r2SCAN+SOC predicts that SnSe3 [P21/m] (remark: The undoped crystal's own electrons and holes change the coefficient by 10 μV/K or more up to 10²⁰ per cm³ at 300 K, up to 10²⁰ at 600 K and up to 10²¹ at 900 K, and the second set's often at heavier doping and lower temperature too. Those values hang on the overlap, and on giving electrons and holes the same relaxation time. r2SCAN can close a real gap. HSE06 gives these bands no gap) has a thermoelectric power of the undoped crystal along its lowest-resistivity direction at 600 K of -9 uV/K. r2SCAN+SOC gives SrSb2 [P21/m] (remark: The undoped crystal's own electrons and holes change the coefficient by 10 μV/K or more up to 10¹⁹ per cm³ at 300 K, up to 10²⁰ at 600 K and up to 10²⁰ at 900 K, and the second set's often at heavier doping and lower temperature too. Those values, of which some even have their sign reversed, hang on the gap, and on giving electrons and holes the same relaxation time. r2SCAN usually makes a gap too narrow) an intrinsic Seebeck coefficient at 300 K of -4 uV/K.